## BiAsSe2Te, 2D form, two monolayers stacked with a 180° twist, tellurium above bismuth
HSEsol results
computed band gap: 0.68 eV